interstitial hydrogen in low-density amorphous InGaZnO4 (5.53 g/cm³), mean over 3 sites with 1 Ga and 1 Zn nearby | HSE06 hybrid DFT (remark: a learned potential made the glass; not checked against measurements; in r2SCAN it would probably ionise first at some sites) | lowest single-jump barrier, M–H → M′–H, charge -1 1.06 eV
an O vacancy holding one H in amorphous Ga-Zn oxide (Ga:Zn = 2:1), mean over sites | HISS (remark: a learned potential made the glass; not checked against measurements) | minimum one-step migration barrier of H from a metal cation to a lattice oxygen, giving OH, in the +1 charge state 1.61 eV | lowest single-jump barrier, M–H → M′–H, charge +1 2.03 eV
O-site vacancy in the amorphous phase of Ga2O3, mean across 25 O positions with 3-fold coordination by Ga | HSE06 hybrid DFT (remark: a learned potential made the glass; not checked against measurements) | lowest single-hop vacancy migration barrier, charge +2 0.62 eV
a-In-Ga-Zn-O (In:Ga:Zn = 4:2:3) containing an H_i defect, averaged over sites | HSE06 (relaxed in HSE06) (remark: a learned potential made the glass; not checked against measurements) | E_a,min (single proton hop to another O, q = +1) 0.67 eV
an O vacancy holding one H in amorphous In-Ga-Zn oxide (In:Ga:Zn = 2:3:1), mean over sites | HSE06 hybrid DFT (remark: a learned potential made the glass; not checked against measurements; in r2SCAN it would probably ionise first at some sites) | minimum one-step migration barrier of H from a metal cation to a lattice oxygen, giving OH, in the +1 charge state 1.30 eV | lowest single-jump barrier, M–H → M′–H, charge +1 1.27 eV
an O vacancy holding two H in amorphous In-Ga-Zn oxide (In:Ga:Zn = 3:1:2), mean over sites | HISS (remark: a learned potential made the glass; not checked against measurements; in r2SCAN it would probably ionise first at some sites; a larger cell would probably lower r2SCAN's barrier at most sites) | lowest single-hop energy barrier to association of two cation-bound H atoms into H2 at net charge 0 1.30 eV
O-site vacancy in 2:1 In:Ga amorphous oxide (cation atomic ratio), averaged over sites | HSE06 hybrid DFT (remark: a learned potential made the glass; not checked against measurements) | lowest single-hop vacancy migration barrier, charge +2 0.54 eV
V_O in a-In-Ga-Zn-O (In:Ga:Zn = 1:1:4), averaged over sites | HISS (remark: a learned potential made the glass; not checked against measurements) | lowest single-hop vacancy migration barrier, charge +2 0.71 eV
interstitial hydrogen in amorphous indium zinc oxide (In:Zn = 1:1), mean over 3 sites with 3 Zn around the hydroxyl's O | HSE06 hybrid DFT (remark: a learned potential made the glass; not checked against measurements) | E_a,min (single proton hop to another O, q = +1) 0.81 eV
one H atom captured by and sitting in an O vacancy of amorphous In2O3, averaged over sites | DD-PBE0 (remark: a learned potential made the glass; not checked against measurements; in r2SCAN it would probably ionise first at some sites) | minimum one-step migration barrier of H from a metal cation to a lattice oxygen, giving OH, in the +1 charge state 1.24 eV
interstitial H in amorphous In-Zn oxide (In:Zn = 1:5), mean over sites | DD-PBE0 (remark: a learned potential made the glass; not checked against measurements; in r2SCAN it would probably ionise first at some sites; a larger cell would probably lower r2SCAN's barrier at some sites) | lowest single-jump barrier, M–H → M′–H, charge -1 0.99 eV
V_O in a-In-Ga-Zn-O (In:Ga:Zn = 1:3:2), averaged over sites | HSE06 hybrid DFT (remark: a learned potential made the glass; not checked against measurements) | lowest single-hop vacancy migration barrier, charge +2 0.64 eV